DFT results

[r2SCAN+rVV10] Cd1 Mg3 Te4 in #215, Mn_Cd, atomically ordered alloy: Q_Bader(Mn), q = 0 = 1.00 e
[r2SCAN+rVV10] (10-14) MnCl2, top Mn atom (originally bonded to 5 Cl) carrying 1 TMEDA (TMEDA = tetramethylethylenediamine), simulation cell with a 1.58 nm² cross-section parallel to the surface: QTAIM charge of the Mn atom = 1.43 e, combined Bader charge of the ligands = 0.12 e, outward displacement of the Mn atom = 0.39 Å, shortest bond length between the Mn atom and the surface = 2.45 Å, number of bonds anchoring the manganese atom to the surface that remain = 5
[r2SCAN] hafnium oxide (HfO2) in #29, Mn_Hf: Q_Bader(Mn), q = +1 = 2.02 e, Q_Bader(Mn), q = 0 = 2.00 e, Q_Bader(Mn), q = -1 = 1.83 e, Q_Bader(Mn), q = -2 = 1.55 e
[r2SCAN] alpha-Si3N4 in P31c, interstitial Mn: Q_Bader(Mn), q = +2 = 1.41 e, Q_Bader(Mn), q = +1 = 0.90 e, Q_Bader(Mn), q = 0 = 0.51 e, Q_Bader(Mn), q = -4 = -0.46 e
[r2SCAN] zinc-blende GeSi, Mn_Ge: Q_Bader(Mn), q = +1 = 0.41 e, Q_Bader(Mn), q = 0 = 0.45 e, Q_Bader(Mn), q = -1 = 0.47 e, Q_Bader(Mn), q = -2 = 0.49 e
[r2SCAN] 4H-SiC in P63mc, interstitial Mn: Q_Bader(Mn), q = +2 = 0.57 e, Q_Bader(Mn), q = +1 = 0.26 e, Q_Bader(Mn), q = 0 = 0.34 e, Q_Bader(Mn), q = -1 = -0.03 e
[r2SCAN] anatase (titanium dioxide), Mn_i: Q_Bader(Mn), q = +6 = 2.03 e, Q_Bader(Mn), q = +5 = 2.02 e, Q_Bader(Mn), q = +4 = 1.94 e, Q_Bader(Mn), q = +3 = 1.75 e, Q_Bader(Mn), q = +2 = 1.57 e
[r2SCAN] zinc-blende GaAs in F-43m, Mn on Ga's site: Q_Bader(Mn), q = 0 = 0.93 e, Q_Bader(Mn), q = -1 = 0.93 e